- GaAs (F-43m) with S on 3.12% of the As sites (6.9×10²⁰ cm⁻³), periodic array of neutral dopants, at the undoped r2SCAN lattice, no spin-orbit coupling: TASK on r²SCAN geometries (remark: not checked against measurements) penetration of the Fermi level into the rigid conduction band of the undoped host filled with as many electrons 0.656 eV, rigid-band density of states at the Fermi level of the undoped host at the same electron concentration 3.4e+21 per eV per cm³
- substitutional B at the Mo site 3.1 Å below the Si-terminated (112) surface of tetragonal MoSi$_{2}$, B displaced from the lattice site after relaxation: RPBE on rescaled rev-vdW-DF2 geometries (remark: the same calculation in rev-vdW-DF2 missed its lab check on pure metals; a host atom moved far off its site; metastable, as the impurity lies lower away from the site; reference state: metastable, as the impurity lies lower away from the site) E$_{seg}$ (vs. equivalent site 5.0 Å deep, negative when this site is preferred) -1.39 eV
- α-Al2O3 (R-3c), Rh on Al's site, net spin 2 μB at charge +2 and 1 μB at charge +1: HISS (remark: such barriers missed their lab check, and real ones can be far lower) hole capture barrier E$_{b}$ (classical, CCD, initial charge state q = +1) 0.06 eV, E$_{b}$ (Marcus), hole capture, q = +1 0.06 eV
- amorphous InGaZnO$_{4}$ quenched at 270 K/ps, O atom (bonded to 2 Ga and 1 Zn; 3.41 Å from the defect) at an O vacancy holding one H (charge -1; as H on metal; the missing O was bonded to 2 In, 1 Ga and 1 Zn; nearest metals Zn at 1.8 Å, In at 1.8 Å, Ga at 1.9 Å, In at 2.7 Å and Ga at 3.3 Å): HSE06 on r²SCAN geometries (remark: such values missed their lab check; a learned potential made the glass; it may ionize in a larger cell; metals trap two of the electrons, and in HSE06 such forms are almost never as stable as charge +1; includes a lasting rearrangement of the glass) oxygen-17 quadrupolar coupling C_Q 5.01 MHz
- polar orthorhombic (Pca21) ZrO2 with Y on 6.25% of the cation sites, Ge on 3.12% of the cation sites and compensating vacancies on 1.56% of the O sites, stress-free, one quasi-random Zr29Y2GeO63 cell, uniform polarization reversal through the tetragonal structure: r²SCAN+rVV10 average relative displacement of anions and cations on polarization reversal 0.477 Å, average dynamical charge per anion along the switching path -1.98 e
- gaseous CuHCl, name: chlorohydridocopper: CCSD(T)//ωB97X-D3(BJ) (remark: not checked against measurements) ionization energy without geometry relaxation 10.86 eV, adiabatic ionization energy (AIE) including structural rearrangement of the cation 7.21 eV, VEA 3.59 eV, AEA 3.57 eV, vertical photodetachment energy of the anion 3.65 eV
- silicon, interstitial O atom neighboring Au at a substitutional site, charge state +1: r2SCAN (remark: such values missed their lab check; one k-point can split like atoms by about 0.3 eV; the frozen core may make Si's shifts 10 to 20% too large) defect-induced change in the 2p binding energy of one silicon atom 1.5 Å from the center of the defect (initial-state model, relative to the perfect crystal) 1.02 eV, average initial-state Si 2p core-level shift (CLS, binding-energy scale) from pristine bulk for 2 atoms in the shell 2.9 Å from the defect center, lower in value of the shell's 2 environments 0.47 eV, Si 2p BE(defective) − BE(pristine), initial state only, single atom, higher-valued of 2 kinds of site at 2.9 Å from the defect centre 0.65 eV, initial-state contribution to the Si 2p XPS binding-energy shift from the pristine crystal, averaged over 2 atoms 3.3 Å from the defect centre 0.14 eV, defect-induced change in the 2p binding energy of one silicon atom 3.4 Å from the center of the defect (initial-state model, relative to the perfect crystal) 0.51 eV, initial-state contribution to the Si 2p XPS binding-energy shift from the pristine crystal, averaged over 2 atoms 3.8 Å from the defect centre 0.04 eV
- gaseous BH3(OMe2): PBE0-D3(BJ) electric dipole moment 4.66 D, ε$_{HOMO}$ -7.84 eV, theoretical H-L gap 7.47 eV, ZPE 297.0 kJ mol⁻¹, S⦵(298 K) 309 J/(mol K), harmonic vibrational frequency of the most intense IR band 2546 cm-1
- fluorinated (-111) facet of m-HfO$_{2}$ (θ_F = 18.3 nm⁻²), Cl atom (bonded to Si, and to Hf of the surface) of intact adsorbed SiMe3Cl, θ = 0.76 nm⁻²: r²SCAN on r²SCAN+rVV10 geometries (remark: the surface is metastable, as it has a lower form; a bond of the surface opens) ground-state Bader charge of Cl -0.72 e, Bader charge on Cl in the core-hole state, including the charge of the hole 0.00 e, Bader electrons gained by the adsorbate upon core-hole creation (overestimates the charge transfer) 0.14
- N(CH$_{3}$)$_{2}$ group transfer from adsorbed Al(N(CH$_{3}$)$_{2}$)F$_{2}$ to the Al-terminated RuAl(100) surface leaving adsorbed AlF$_{2}$: r²SCAN+rVV10//rev-vdW-DF2 (remark: this method puts whole depositions too far uphill) reaction energy E$_{rxn}$, non-interacting separate adsorbates 1.45 eV
- α-cristobalite SiO$_{2}$(101) slab with single (Q3) silanols at a coverage of 4.9 nm⁻², surface O atom (bonded to Si, and to Hf of the adsorbate; 0.3 Å below the adsorbate-free surface's top heavy atom) beside the adsorbed product of the step O-Hf(NEt2)3* → O-HfH(NEt2)2* + EtN=CHMe (earlier: Hf(NEt2)4 binds at O-H and loses NEt2 as HNEt2), θ = 0.61 nm⁻²: r²SCAN+rVV10 (remark: the product may have lower forms) O-Si bond distance 1.59 Å, length of the O-Hf bond to the adsorbed species 1.96 Å
- interstitial N at the coincidence interface of C54 TiSi2(001) with Si-terminated 3C-SiC(111), 1 solute per 0.59 nm², 3:7 surface-cell coincidence, twist 10.7°, SiC strain 1.6% and 1%, axes set so that a < b < c: r2SCAN (remark: not checked against measurements; an idealized interface, with no sites tried inside the SiC) energy of the solute at its most stable segregation site minus that at an interstitial site in bulk TiSi$_{2}$ -2.58 eV